When Cr5Sb4 (space group I4/m) is calculated with DFT (r2SCAN), the nearest neighbours (Cr–Sb) is 2.74 Å.